Simulation summary

Within DFT (PBEsol), Ti5O9 (P-1) is found to have a density of states within about 0.4 eV of the Fermi level of 0.528 states/eV per atom, a spin polarisation near the Fermi level of 19.55 % and a largest spin moment on one atom of 0.309 μB.

Sb_{Mo} in delta1-molybdenum mononitride (25% Sb-doped) was studied in optB88-vdW, where its density of states within about 0.4 eV of the Fermi level equals 0.459 states/eV per atom.

Within MS-B86bl, Cd_{Ag} (site 3 of 3) in AuAg5In2 (Pbam) (substituted fraction x = 1/20) is found to have a density of states within about 0.4 eV of the Fermi level of 0.280 states/eV per atom.

N_{O} (next to 4 Ga) in CuGa5O8 (F-43m) (substituted fraction x = 1/16) was studied in r²SCAN+D4, where its density of states within about 0.4 eV of the Fermi level equals 0.157 states/eV per atom, its spin polarisation near the Fermi level equals -89.93 %, its net spin moment of the cell equals 1 μB and its largest spin moment on one atom equals 0.420 μB.

Within HSE06 hybrid DFT, a neutral Cu vacancy in Nb2Cu3Al (P63/mmc) (36-atom cell) is found to have a density of states within about 0.4 eV of the Fermi level of 0.537 states/eV per atom, a spin polarisation near the Fermi level of -40.01 %, a net spin moment of the cell of 11.51 μB and a largest spin moment on one atom of 0.857 μB.

Within DFT (PBEsol), YLu2Sc3Pd6 (Immm) is found to have a density of states within about 0.4 eV of the Fermi level of 0.661 states/eV per atom, a highest zone-centre vibration of the computed cell of 221.5 cm⁻¹ and an energy of mixing from YScPd2 and LuScPd2 in the Fm-3m structure of 0.472 meV/atom.

Within v2-sregTM, Ge substituting for Si in A15 W3Si (Pm-3n) (25% Ge) is found to have a density of states within about 0.4 eV of the Fermi level of 0.431 states/eV per atom.

Within MS-PBEl, Co_{Ta} (q = 0) (site 2 of 2) in Ta3NbCo12 (P-6m2) (48-site supercell) is found to have a density of states within about 0.4 eV of the Fermi level of 0.848 states/eV per atom, a spin polarisation near the Fermi level of -32.37 % and a largest spin moment on one atom of 1.923 μB.

V_{Co} (q = 0) (next to 4 Co, 4 Ni and 4 Ru) in RuCo4Ni2 (I4mm) (35-site supercell) was studied in r²SCAN+rVV10, where its density of states within about 0.4 eV of the Fermi level equals 1.008 states/eV per atom, its spin polarisation near the Fermi level equals -48.73 %, its net spin moment of the cell equals 44.73 μB and its largest spin moment on one atom equals 1.987 μB.

V3Pd5 (Cmmm) was studied in r²SCAN+D3(BJ)-ATM, where its density of states within about 0.4 eV of the Fermi level equals 1.029 states/eV per atom.

Within r2SCAN meta-GGA, Ag_{La} (q = 0) (17-fold site) in La3Ag5Zn6 (C2/m) (28-site supercell) is found to have a density of states within about 0.4 eV of the Fermi level of 0.496 states/eV per atom.

CaYPd5Ge2 (P4/mmm) was studied in MVS, where its density of states within about 0.4 eV of the Fermi level equals 0.465 states/eV per atom.

Within rVV10, Sb substituting for Sn (site 2 of 2) in TaSn4Se10 (P-3m1) (1 in 12) is found to have a density of states within about 0.4 eV of the Fermi level of 0.283 states/eV per atom.

Within HSEsol, a neutral In vacancy in Y3AgIn3Ge2 (P31m) (27-atom cell) is found to have a density of states within about 0.4 eV of the Fermi level of 0.405 states/eV per atom.

Within r2SCAN meta-GGA, PdAl (P2_13) is found to have a density of states within about 0.4 eV of the Fermi level of 0.261 states/eV per atom.

A neutral Fe vacancy (next to 3 Fe, 8 Ni and 1 Si) in Fe5Ni6Si (C2/m) (24-atom cell) was studied in DFT (PBEsol), where its density of states within about 0.4 eV of the Fermi level equals 0.879 states/eV per atom, its spin polarisation near the Fermi level equals -33.16 %, its net spin moment of the cell equals 27.89 μB and its largest spin moment on one atom equals 2.678 μB.